Relaxed structures from a DFT study of Cd on Zn's site at the Zn core of the 30° Shockley partial in ZnTe (F-43m)

They can include metastable forms and reference structures, such as a clean host or a free molecule. Learned potentials proposed many of the starting structures, and made any amorphous part.

Carriers that the clean core traps (288 Te and 288 Zn atoms, charge -2), relaxed in r2SCAN:
576
Lattice="23.1802 -21.2111 1.0321 21.8721 21.2111 -1.1864 0 0 17.2967" pbc="T T T"
Te 11.875 10.118 -0.57
Zn 29.393 11.073 -0.527
Te 29.39 13.698 -0.488
Te 16.928 6.587 -0.392
Te 24.458 6.618 -0.36
Zn 19.425 7.472 -0.357
Zn 26.942 7.514 -0.434
Te 19.412 10.125 -0.38
Te 26.911 10.155 -0.436
Zn 14.386 10.987 -0.445
Zn 21.91 11.017 -0.379
Te 14.418 13.648 -0.426
Zn 16.927 14.531 -0.351
Zn 24.421 14.567 -0.382
Zn 24.533 3.973 -0.292
Te 21.922 13.665 -0.347
Te 24.46 17.21 -0.303
Zn 19.505 18.088 -0.244
Zn 22.231 0.437 -0.086
Zn 14.732 0.345 -0.005
Zn 19.9 -3.096 0.103
Zn 27.447 -3.087 0.115
Te 17.426 -3.984 0.17
Te 32.581 -3.886 0.231
Te 15.007 -7.518 0.357
Zn 32.571 -6.566 0.355
Zn 12.473 -3.079 0.355
Zn 10.016 -6.628 0.593
Te 10 -4.021 0.645
Zn 35.118 -3.136 0.669
Te 40.172 -4.026 0.773
Zn 5.09 -3.085 0.815
Te 42.854 -0.466 0.935
Te 5.182 -0.437 0.936
Te 35.39 -0.459 1.023
Zn 40.396 0.446 1.008
Zn 2.735 0.461 1.04
Te 40.556 3.095 1.203
Zn 5.514 3.979 1.282
Zn 35.693 4.078 1.341
Te 35.672 6.699 1.412
Zn 33.175 0.729 1.494
Zn 8.106 7.476 1.482
Te 10.687 2.976 1.566
Te 33.179 3.288 1.574
Zn 30.665 7.576 1.594
Te 30.65 10.202 1.619
Zn 13.17 3.903 1.718
Te 13.151 6.576 1.671
Te 28.198 6.643 1.729
Te 15.651 10.117 1.728
Zn 25.659 11.038 1.732
Zn 28.154 14.587 1.688
Zn 28.25 4.003 1.774
Te 20.7 6.606 1.814
Zn 15.653 7.455 1.758
Zn 23.191 7.495 1.798
Te 23.166 10.141 1.781
Zn 18.153 10.999 1.781
Te 18.177 13.653 1.811
Te 25.661 13.679 1.768
Zn 20.68 14.546 1.824
Te 18.284 3.072 1.872
Te 25.79 3.088 1.882
Zn 20.768 3.957 1.889
Te 20.733 17.195 1.907
Zn 23.238 18.106 1.876
Te 30.958 -0.437 2.026
Zn 11.17 0.303 1.983
Zn 25.984 0.446 2.037
Te 23.51 -0.449 2.084
Zn 18.492 0.429 2.087
Te 16.045 -0.472 2.164
Te 26.152 -18.099 2.292
Zn 21.182 -17.213 2.328
Te 21.177 -3.976 2.272
Te 28.742 -3.958 2.316
Zn 16.165 -3.108 2.336
Zn 23.663 -3.094 2.251
Te 21.251 -14.565 2.4
Te 28.753 -14.571 2.406
Zn 23.756 -13.678 2.379
Te 23.777 -11.026 2.399
Zn 18.779 -10.143 2.437
Zn 26.283 -10.147 2.415
Te 18.752 -7.504 2.412
Te 26.275 -7.492 2.375
Zn 21.241 -6.62 2.361
Zn 28.783 -6.62 2.422
Zn 31.26 -3.095 2.353
Zn 16.299 -13.659 2.485
Te 31.302 -11.06 2.502
Te 16.287 -11.026 2.518
Te 33.822 -7.497 2.547
Zn 13.754 -6.65 2.534
Te 13.714 -4.031 2.485
Zn 33.809 -10.176 2.605
Zn 11.281 -10.151 2.681
Te 11.266 -7.529 2.726
Zn 36.344 -6.663 2.759
Te 36.394 -3.998 2.842
Zn 8.807 -3.098 2.851
Zn 38.928 -3.128 2.935
Te 6.305 -3.994 2.951
Te 8.861 -0.473 3.086
Te 39.099 -0.467 3.142
Zn 6.441 0.485 3.09
Zn 44.083 0.452 3.11
Te 1.49 -0.45 3.193
Zn 36.653 0.49 3.21
Te 6.776 3.114 3.447
Zn 39.343 4.002 3.38
Te 36.842 3.12 3.494
Zn 9.366 3.926 3.639
Zn 34.426 7.564 3.6
Te 9.352 6.596 3.669
Te 31.921 6.724 3.749
Zn 31.898 4.11 3.761
Zn 11.873 7.448 3.814
Te 11.88 10.129 3.759
Zn 29.393 11.073 3.792
Te 29.389 13.698 3.835
Te 14.507 3.051 3.935
Te 16.934 6.593 3.937
Zn 26.935 7.521 3.894
Te 19.415 10.126 3.946
Te 26.909 10.16 3.886
Zn 14.387 11.001 3.88
Zn 21.912 11.016 3.948
Te 14.413 13.666 3.899
Zn 24.423 14.565 3.943
Te 29.487 3.122 3.958
Zn 16.996 3.938 4.018
Zn 24.521 3.975 4.033
Te 24.454 6.619 3.961
Zn 19.431 7.474 3.972
Te 21.925 13.664 3.978
Zn 16.925 14.539 3.973
Te 24.463 17.209 4.019
Te 22.046 3.08 4.065
Zn 19.498 18.092 4.078
Te 27.233 -0.448 4.229
Zn 22.229 0.437 4.222
Zn 29.68 0.496 4.169
Te 12.354 -0.497 4.311
Te 19.767 -0.457 4.257
Zn 14.787 0.424 4.316
Te 24.941 -3.972 4.432
Zn 19.904 -3.099 4.425
Te 22.406 -18.108 4.483
Zn 24.922 -17.212 4.464
Te 24.998 -14.56 4.538
Te 22.502 -7.5 4.528
Zn 25.001 -6.622 4.527
Te 17.434 -3.993 4.496
Zn 27.441 -3.096 4.453
Te 17.515 -14.567 4.638
Zn 20.012 -13.679 4.57
Zn 27.517 -13.688 4.571
Te 20.024 -11.032 4.594
Te 27.54 -11.027 4.584
Zn 22.521 -10.149 4.56
Te 30.061 -7.492 4.605
Zn 17.49 -6.629 4.578
Te 32.584 -3.906 4.585
Zn 12.455 -3.107 4.637
Zn 15.033 -10.156 4.694
Zn 30.058 -10.166 4.659
Te 15.01 -7.528 4.685
Zn 32.571 -6.591 4.688
Te 12.535 -11.021 4.828
Zn 10.021 -6.646 4.911
Te 10.002 -4.032 4.983
Zn 35.123 -3.123 5.006
Te 40.163 -4.018 5.095
Zn 5.093 -3.087 5.134
Te 5.194 -0.44 5.244
Te 42.814 -0.461 5.252
Zn 40.342 0.444 5.329
Te 35.371 -0.453 5.36
Zn 10.045 0.305 5.408
Zn 2.749 0.462 5.357
Te 40.541 3.092 5.532
Zn 5.532 3.974 5.623
Zn 35.683 4.072 5.696
Te 35.668 6.694 5.746
Te 10.585 2.97 5.808
Zn 8.116 7.457 5.841
Zn 33.162 0.729 5.903
Te 33.167 3.289 5.919
Zn 30.657 7.585 5.927
Te 30.648 10.208 5.939
Te 13.126 6.525 5.997
Te 15.642 10.102 6.049
Zn 28.146 14.58 6.015
Zn 13.135 3.821 6.051
Zn 28.231 4.011 6.125
Te 20.705 6.604 6.14
Te 28.19 6.649 6.052
Zn 15.628 7.432 6.083
Zn 23.195 7.491 6.127
Te 23.166 10.137 6.107
Zn 18.145 10.992 6.104
Zn 25.658 11.032 6.061
Te 18.174 13.649 6.131
Te 25.656 13.672 6.094
Zn 20.678 14.545 6.146
Te 18.294 3.07 6.203
Te 25.773 3.088 6.203
Zn 20.777 3.955 6.22
Te 20.735 17.195 6.225
Zn 23.241 18.105 6.197
Te 23.474 -0.456 6.402
Te 30.94 -0.445 6.362
Zn 18.505 0.426 6.406
Zn 25.934 0.446 6.361
Te 16.055 -0.465 6.48
Te 26.165 -18.1 6.617
Te 21.169 -3.982 6.598
Te 28.733 -3.961 6.647
Zn 16.154 -3.106 6.646
Zn 23.654 -3.1 6.578
Zn 21.171 -17.216 6.653
Te 21.245 -14.568 6.724
Te 28.76 -14.576 6.738
Zn 23.75 -13.681 6.703
Te 23.773 -11.029 6.722
Zn 26.279 -10.15 6.739
Te 18.748 -7.507 6.74
Te 26.27 -7.495 6.699
Zn 21.236 -6.625 6.686
Zn 28.778 -6.622 6.75
Zn 31.253 -3.108 6.709
Zn 16.295 -13.662 6.818
Te 31.304 -11.072 6.839
Te 16.285 -11.03 6.847
Zn 18.776 -10.147 6.764
Zn 13.752 -6.632 6.848
Te 13.7 -4.014 6.801
Zn 33.807 -10.175 6.935
Te 33.822 -7.5 6.88
Zn 11.28 -10.146 7.01
Te 11.266 -7.524 7.054
Zn 36.338 -6.646 7.087
Te 36.382 -3.984 7.182
Zn 8.768 -3.061 7.155
Te 6.288 -4.007 7.276
Zn 38.915 -3.12 7.261
Zn 6.482 0.396 7.414
Zn 44.084 0.45 7.415
Te 8.875 -0.507 7.546
Te 39.072 -0.463 7.471
Te 1.494 -0.449 7.505
Zn 36.606 0.468 7.637
Zn 39.317 3.996 7.711
Te 6.762 3.061 7.785
Te 36.825 3.115 7.842
Zn 34.417 7.561 7.937
Zn 9.352 3.795 7.986
Te 9.362 6.515 8.012
Zn 31.893 4.117 8.131
Te 31.909 6.735 8.07
Zn 11.861 7.436 8.133
Te 11.876 10.118 8.082
Zn 29.393 11.072 8.119
Zn 26.941 7.514 8.231
Te 26.911 10.155 8.214
Zn 14.384 10.995 8.199
Te 14.415 13.658 8.214
Te 29.39 13.697 8.158
Te 14.492 3.012 8.263
Te 29.474 3.121 8.276
Zn 16.97 3.926 8.334
Te 16.93 6.585 8.257
Te 24.457 6.615 8.291
Zn 19.427 7.471 8.294
Te 19.412 10.124 8.269
Zn 21.911 11.016 8.272
Te 21.923 13.665 8.302
Zn 16.925 14.537 8.292
Zn 24.421 14.566 8.268
Te 24.461 17.209 8.345
Te 22.054 3.078 8.397
Zn 24.532 3.969 8.373
Zn 19.499 18.091 8.396
Te 12.34 -0.55 8.507
Te 27.172 -0.457 8.533
Zn 29.613 0.488 8.479
Te 19.763 -0.455 8.589
Zn 14.736 0.345 8.645
Zn 22.23 0.434 8.562
Te 22.403 -18.11 8.801
Zn 24.918 -17.214 8.782
Te 17.423 -3.986 8.817
Te 24.927 -3.981 8.756
Zn 19.897 -3.098 8.75
Zn 27.424 -3.098 8.785
Te 24.994 -14.561 8.86
Zn 20.006 -13.683 8.897
Zn 27.51 -13.685 8.892
Te 20.021 -11.037 8.92
Te 27.537 -11.025 8.907
Zn 22.517 -10.154 8.885
Te 22.497 -7.507 8.852
Te 30.059 -7.485 8.929
Zn 17.485 -6.623 8.904
Zn 24.994 -6.629 8.852
Te 32.596 -3.897 8.916
Te 17.51 -14.571 8.967
Zn 30.053 -10.152 8.978
Zn 15.03 -10.149 9.02
Te 15.005 -7.52 9.005
Zn 32.569 -6.569 9.015
Zn 12.474 -3.079 9.004
Te 12.535 -11.021 9.153
Zn 10.017 -6.629 9.241
Te 10.001 -4.022 9.293
Zn 35.138 -3.013 9.348
Te 40.168 -4.021 9.409
Zn 5.09 -3.087 9.463
Te 42.834 -0.463 9.562
Te 5.182 -0.438 9.583
Zn 40.368 0.441 9.628
Te 35.219 -0.386 9.714
Zn 2.736 0.461 9.685
Te 40.543 3.09 9.851
Zn 5.514 3.978 9.931
Zn 35.6 4.053 10.038
Te 35.662 6.685 10.075
Zn 8.106 7.476 10.131
Te 10.688 2.977 10.214
Te 33.131 3.232 10.221
Te 13.152 6.576 10.32
Zn 30.659 7.585 10.256
Te 30.647 10.21 10.265
Zn 28.155 14.585 10.337
Zn 13.171 3.902 10.366
Te 28.199 6.633 10.382
Zn 15.653 7.457 10.405
Te 15.65 10.119 10.371
Te 23.167 10.14 10.431
Zn 18.152 11.003 10.427
Zn 25.66 11.038 10.385
Te 25.661 13.679 10.418
Te 18.287 3.071 10.522
Te 25.795 3.084 10.54
Zn 20.772 3.954 10.543
Zn 28.269 3.985 10.48
Te 20.703 6.605 10.464
Zn 23.195 7.492 10.452
Te 18.174 13.657 10.455
Zn 20.677 14.549 10.47
Te 20.729 17.199 10.549
Zn 23.234 18.107 10.521
Te 30.829 -0.46 10.6
Zn 11.17 0.303 10.631
Te 23.492 -0.454 10.738
Zn 18.499 0.428 10.74
Zn 25.964 0.44 10.71
Te 16.05 -0.471 10.814
Te 26.153 -18.1 10.94
Te 21.168 -3.981 10.921
Zn 23.653 -3.098 10.904
Zn 21.167 -17.218 10.974
Te 21.245 -14.57 11.048
Zn 23.75 -13.685 11.027
Te 23.77 -11.034 11.047
Te 26.261 -7.506 11.024
Zn 21.235 -6.625 11.011
Te 28.711 -3.983 10.97
Zn 16.167 -3.107 10.985
Zn 31.206 -3.055 10.99
Te 28.754 -14.571 11.055
Zn 16.28 -13.665 11.143
Zn 26.276 -10.158 11.064
Zn 18.773 -10.148 11.087
Te 18.747 -7.508 11.061
Zn 28.765 -6.631 11.075
Te 13.715 -4.03 11.134
Te 31.302 -11.06 11.152
Te 16.283 -11.03 11.169
Te 33.824 -7.495 11.201
Zn 13.754 -6.648 11.183
Zn 33.123 0.723 11.167
Zn 33.808 -10.171 11.256
Zn 11.28 -10.148 11.334
Te 11.266 -7.526 11.375
Zn 36.344 -6.648 11.401
Te 36.406 -3.994 11.481
Zn 8.807 -3.098 11.499
Te 6.305 -3.995 11.6
Zn 38.932 -3.119 11.581
Te 8.86 -0.473 11.734
Zn 6.439 0.484 11.738
Zn 44.074 0.451 11.74
Te 39.132 -0.471 11.771
Te 1.484 -0.448 11.833
Zn 36.641 0.385 11.857
Zn 39.291 3.982 12.024
Te 6.776 3.113 12.096
Te 36.819 3.067 12.14
Zn 9.365 3.926 12.288
Te 9.352 6.596 12.318
Zn 34.415 7.572 12.252
Zn 31.977 4.134 12.422
Te 31.913 6.752 12.403
Te 11.88 10.129 12.408
Zn 29.395 11.072 12.444
Zn 11.872 7.449 12.462
Zn 26.945 7.515 12.547
Te 26.912 10.157 12.537
Zn 14.388 11 12.525
Te 14.416 13.661 12.539
Te 29.39 13.699 12.485
Te 14.508 3.052 12.584
Te 29.545 3.085 12.608
Te 16.934 6.595 12.584
Te 24.46 6.616 12.613
Zn 19.431 7.476 12.62
Te 19.413 10.129 12.593
Zn 21.911 11.019 12.595
Te 21.922 13.667 12.625
Zn 16.925 14.539 12.62
Zn 24.421 14.567 12.591
Te 22.053 3.08 12.719
Zn 16.996 3.94 12.666
Zn 24.533 3.969 12.691
Te 24.46 17.211 12.666
Zn 19.499 18.092 12.725
Zn 29.703 0.407 12.824
Te 19.773 -0.455 12.914
Te 27.213 -0.448 12.893
Zn 22.238 0.437 12.887
Te 12.355 -0.496 12.96
Zn 14.788 0.424 12.965
Te 22.402 -18.109 13.124
Zn 24.918 -17.213 13.11
Te 17.435 -3.991 13.147
Te 24.929 -3.978 13.082
Zn 19.906 -3.098 13.077
Zn 27.424 -3.087 13.102
Te 24.997 -14.56 13.185
Zn 20.002 -13.687 13.218
Zn 27.517 -13.687 13.219
Te 20.02 -11.038 13.243
Te 27.542 -11.026 13.232
Zn 22.516 -10.153 13.209
Te 22.497 -7.505 13.177
Te 30.068 -7.485 13.25
Zn 17.491 -6.626 13.228
Zn 24.993 -6.626 13.176
Te 32.602 -3.865 13.209
Te 17.509 -14.579 13.285
Zn 15.034 -10.151 13.344
Zn 30.061 -10.157 13.307
Te 15.012 -7.524 13.335
Zn 32.571 -6.54 13.327
Zn 12.456 -3.106 13.286
Te 12.538 -11.011 13.478
Zn 33.232 0.723 13.523
Zn 10.021 -6.644 13.56
Te 10.002 -4.03 13.632
Te 40.168 -4.02 13.741
Zn 35.17 -3.084 13.652
Zn 5.09 -3.088 13.781
Te 42.835 -0.462 13.896
Te 5.188 -0.44 13.891
Zn 40.365 0.44 13.955
Zn 2.741 0.462 14.002
Te 35.522 -0.491 14.085
Zn 10.045 0.305 14.056
Te 40.542 3.091 14.166
Zn 5.529 3.975 14.27
Zn 35.638 4.062 14.311
Te 35.676 6.691 14.385
Te 10.584 2.97 14.456
Zn 8.115 7.459 14.489
Te 33.189 3.213 14.553
Te 13.126 6.525 14.644
Zn 30.661 7.589 14.576
Te 30.649 10.213 14.595
Zn 13.134 3.821 14.699
Zn 28.275 3.986 14.734
Te 28.201 6.635 14.701
Zn 15.628 7.433 14.731
Te 15.641 10.102 14.696
Zn 25.659 11.034 14.707
Te 25.655 13.673 14.741
Zn 28.146 14.58 14.664
Te 20.705 6.606 14.788
Zn 23.196 7.493 14.772
Te 23.166 10.139 14.754
Zn 18.144 10.993 14.752
Te 18.173 13.649 14.78
Zn 20.676 14.546 14.795
Zn 23.239 18.107 14.846
Te 18.294 3.072 14.851
Te 25.799 3.089 14.858
Zn 20.777 3.957 14.867
Te 20.733 17.197 14.875
Te 31.118 -0.357 14.973
Zn 25.963 0.444 15.03
Te 16.055 -0.464 15.13
Te 23.495 -0.451 15.069
Zn 18.505 0.428 15.056
Te 21.173 -3.978 15.25
Zn 23.659 -3.095 15.228
Te 26.162 -18.1 15.264
Zn 21.166 -17.217 15.295
Zn 23.751 -13.679 15.349
Te 26.277 -7.489 15.345
Zn 21.238 -6.622 15.336
Te 28.749 -3.945 15.28
Zn 16.155 -3.105 15.295
Zn 31.239 -2.979 15.279
Te 21.247 -14.568 15.37
Te 28.759 -14.575 15.386
Te 23.776 -11.026 15.37
Zn 18.778 -10.144 15.411
Zn 26.282 -10.143 15.385
Te 18.751 -7.505 15.389
Zn 28.784 -6.602 15.386
Te 13.701 -4.012 15.45
Zn 16.293 -13.662 15.459
Te 31.304 -11.07 15.486
Te 16.289 -11.028 15.494
Te 33.821 -7.491 15.518
Zn 13.752 -6.63 15.497
Zn 33.805 -10.167 15.579
Zn 11.28 -10.141 15.657
Te 11.267 -7.519 15.704
Zn 36.347 -6.672 15.736
Te 36.409 -4.02 15.823
Zn 8.766 -3.061 15.803
Te 6.286 -4.006 15.924
Zn 38.931 -3.128 15.914
Te 39.169 -0.476 16.138
Zn 6.477 0.396 16.06
Zn 44.084 0.451 16.067
Te 8.871 -0.506 16.193
Te 1.495 -0.448 16.157
Zn 36.731 0.48 16.202
Zn 39.34 4 16.35
Te 6.76 3.061 16.433
Te 36.852 3.119 16.457
Zn 9.351 3.795 16.633
Zn 34.424 7.565 16.557
Zn 31.932 4.103 16.673
Te 9.361 6.515 16.66
Te 31.923 6.725 16.72
Zn 11.86 7.436 16.78
Te 14.49 3.013 16.91
Te 29.51 3.119 16.924
Zn 29.729 0.478 17.044
Te 22.055 3.081 17.043
Zn 16.968 3.927 16.98
Te 12.336 -0.55 17.154
Te 19.765 -0.453 17.24
Te 27.262 -0.441 17.196
Te 22.402 -18.108 17.447
Zn 24.918 -17.213 17.429
Te 24.948 -3.969 17.404
Te 24.995 -14.559 17.507
Zn 20.015 -13.678 17.542
Zn 27.511 -13.682 17.54
Zn 22.524 -10.147 17.532
Te 22.507 -7.499 17.5
Zn 25.005 -6.619 17.497
Te 17.521 -14.567 17.608
Te 20.028 -11.032 17.567
Te 27.539 -11.021 17.554
Zn 30.055 -10.147 17.624
Te 30.062 -7.478 17.57
Zn 17.487 -6.621 17.551
Zn 15.033 -10.147 17.663
Te 12.538 -11.018 17.798
